Calculated properties

Within BEEF-vdW, the Sr-Au-Ga compound SrAu2Ga2 (space group P4/nmm, tetragonal) (remark: doubtful: it includes the strain energy of another functional's geometry) is found to have an energy of formation of -0.54 eV/atom.
the Sr-Ca-Bi compound Sr2CaBi2 (space group Cmc21, orthorhombic) was studied in SevenNet-0 (machine-learned potential), where its energy of formation equals -0.87 eV/atom.
Within r2SCAN, La2MnRu3As4 (lanthanum manganese ruthenium arsenide) (space group P-4m2, tetragonal) is found to have a net moment of 0.36 μB/atom.
the La-Pt-Ga compound LaPtGa2 (space group Cmmm, orthorhombic) ((010) plane strained biaxially by -4.5%) was studied in r2SCAN, where its lattice constant a equals 4.106 Å, its lattice constant b equals 18.93 Å, its lattice constant c equals 4.123 Å, its density equals 9.809 g/cm³, its mean distance to the nearest neighbour equals 2.671 Å and its shortest distance from Pt to its first shell of neighbours equals 2.524 Å.
Within SevenNet-0+D3(BJ) (machine-learned potential), C6H6Al2F2O4 (space group P-1, triclinic) is found to have a lowest optical phonon at the zone centre (negative if imaginary) of 68.15 cm⁻¹.
Within MACE-MPA-0 (machine-learned potential), TaNi6As (tantalum nickel arsenide) (space group P4/mmm, tetragonal) is found to have a bulk modulus of 185 GPa.
BaBe2ZnB2O6F2 (space group P-3, trigonal) (2 GPa) was studied in PBEsol, where its volume equals 9.7 Å³/atom.
Mg2SnSiN4 (space group I-4, tetragonal) was studied in MACE-MPA-0 (machine-learned potential), where its lowest optical phonon at the zone centre (negative if imaginary) equals 201.8 cm⁻¹.